Task: estimate the PBEsol result for Ti2Nb3N5 (space group C2/m, No. 12) (+2% strain along [100], no Poisson relaxation).
Answer: density of electronic states g(E) within roughly 0.2 eV on either side of the Fermi level 0.432 states/eV per atom, energy relative to the unstrained structure 5.635 meV atom⁻¹ and σ_uniaxial (tensile > 0) 9.263 GPa